Simulation summary

## Ti4NiSb2 in I4/mcm, no. 140
r²SCAN results
bulk modulus B: 97 GPa

## LiPd6Te in I4/mmm, no. 139
r²SCAN results
bulk modulus B: 143 GPa

## face-centered cubic praseodymium
r²SCAN+rVV10 results
bulk modulus B: 32 GPa
measured: Pr (α, double close-packed hexagonal, P63/mmc): bulk modulus 28.9 GPa (300 K)

## Sc3Pt2In3 in P-62m, no. 189
r²SCAN results
bulk modulus B: 102 GPa